Computed values

WC run on InGaSe2 in P-6m2 finished: calculated lowest direct bandgap = 0.278 eV
MACE-MPA-0 (machine-learned potential) run on ordered Sn0.25Ge0.5625Si0.1875 in #8 finished: mean atomic volume = 26 Å3/atom
LDA+SOC run on TaSnPt2Te8 in #10 finished: density of states within about 0.4 eV of the Fermi energy = 0.580 states/eV per atom
GGA-PBEsol run on Pb2HfZrO6 in #123, 9 GPa finished: mean atomic volume = 13 Å3/atom